| formula | symmetry | case | functional | result |
|---|---|---|---|---|
| HfSeS | Pnma | - | DFT-PBE | formation energy from the elements -1.5 eV/atom |
| Mn3SbTe2 | Cmcm | - | DFT-r2SCAN | volume per atom 24 Å³ per atom |
| ZnNi6O8 | Cmmm | - | r2SCAN+U | total magnetic moment per atom 0.0 μB per atom |
| Rb2FeO3 | Cmcm | element: Fe | PBEsol+U+V (U and V by linear response) | maximum atomic moment m_max within PBEsol+U+V 3.10 μB |